We ran HSE06 on Mo on B's site in h-BN (P63/mmc) (with the pure elements as reservoirs) (remark: a hybrid suits this metal reservoir poorly; not checked against measurements) and found that its formation energy with the Fermi level at midgap is 6.97 eV, its favored charge state for the Fermi level at the gap center is 1 e, its defect formation energy at the valence band maximum (q = +2) is 3.80 eV, its defect formation energy at the valence band maximum (q = +1) is 4.21 eV, its defect formation energy at the valence band maximum (q = 0) is 7.13 eV and its defect formation energy at the valence band maximum (q = -1) is 10.98 eV.